[r²SCAN+rVV10] slab of Ge(111) whose top-layer atoms are each capped with one H, etch step (*Ge)GeH2Cl + HCl(g) → *GeH + GeH2Cl2(g) (HCl breaking the last Ge-Ge back bond), computational cell spanning 1.25 nm² in the surface plane: Ge-Cl distance at the transition state (a bond that the reaction forms) = 3.06 Å, Ge-H distance at the transition state (a bond that the reaction forms) = 1.79 Å, chlorine–hydrogen separation in the transition state for the bond that breaks = 2.03 Å, TS bond distance of the Ge–Ge bond cleaved in the reaction = 3.01 Å, lower bound on the magnitude of the TS imaginary frequency = 288 cm-1